Computed values

Formula & Space group & Case & Method & Remark & Density of states within about 0.4 eV of the Fermi energy [states/eV per atom] \\
\hline
Ti$_2$MnPt$_2$CuAl$_2$ & P$\bar{4}$m2 & - & AM05 & - & 0.609 \\
SrRh6As4 & P-6m2 & Ge substituting for As (9-fold site), 1 in 12 & HSE12s & - & 0.354 \\
NbWS$_3$Se & - & neutral antisite sulfur on the selenium sublattice (SSe) in a sheet, supercell size: 36 atoms & r2SCAN & - & 0.399 \\
ordered NbW$_{0.5}$Mo$_{0.5}$Se$_4$ & P$\bar{6}$m2 & - & HISS & - & 0.326 \\
triclinic AuBa₂N₂ & P1̄ & neutral Ba-site vacancy (VBa), cell size N_atoms = 30 & r²SCAN+D3(BJ)-ATM & - & 0.534 \\
La$_2$RhAu$_3$Zn$_4$ & P$\bar{4}$m2 & - & v2-sregTM & - & 0.619 \\
TiNb$_7$ & I4/mmm & - & v2-sregTM & - & 1.521 \\
CaCu$_2$As$_2$ & P$\bar{3}$m1 & germanium incorporated on the arsenic sublattice (GeAs), 1 out of 18 & r²SCAN+D3(BJ)-ATM & - & 0.596 \\
Sc$_3$P$_2$ & Pnma & arsenic incorporated on the phosphorus sublattice (AsP) (8-fold site), doped with 12.5% arsenic & MS-PBEl & - & 0.676 \\
Sr$_2$Pt$_4$AlGe$_3$ & P$\bar{4}$m2 & silicon incorporated on the germanium sublattice (SiGe) (4-fold site), 1 out of 12 & HSE12 & - & 0.405 \\
Ba$_2$PtInO$_6$ & Fm$\bar{3}$m & carbon incorporated on the oxygen sublattice (CO), 1 out of 24 & PBEsol & - & 0.467 \\
Ca3LaY3Te8 & R-3m & neutral Te-on-Ca antisite, 30-atom cell & PBEsol & doubtful: the cell, or its vacuum, may be too small for this result & 0.267 \\